First-principles data

| Crystal | Case | Theory | Remark | E(heaped or upright) − E(flat-lying) [eV] |
|---|---|---|---|---|
| 6-atom palladium cluster adsorbed on the α-cristobalite SiO₂(101) surface bearing 2.4 trimethylsiloxy and 2.4 OH groups per nm² | unreacted with the surface | rev-vdW-DF2 | the same calculation in r2SCAN+rVV10 missed its lab check; may include a change of the surface itself; an atom lies within the surface; the flat form may be barely stable, or a saddle; the flat form isn't level | -3.81 |
| a 4-atom Au cluster on bare rutile TiO2(110) | unreacted with the surface | rev-vdW-DF2 | the same calculation in r2SCAN+rVV10 missed its lab check; depends on the slab's thickness | 0.39 |